At the Buckingham (force field) level, anatase titania (I4_1/amd) (-3% biaxial strain in the (110) plane, other dimensions held) shows a ΔE vs. the undeformed cell of 24.79 meV per atom and a mean in-plane stress σ_∥ (positive = tensile) of -12.46 GPa. According to SevenNet-0 (machine-learned potential), MgCo6Ge6 (P6/mmm) (-1% biaxial strain in the (10-10) plane) has a ΔE vs. the undeformed cell of 2.151 meV per atom and a mean in-plane stress σ_∥ (positive = tensile) of -2.672 GPa.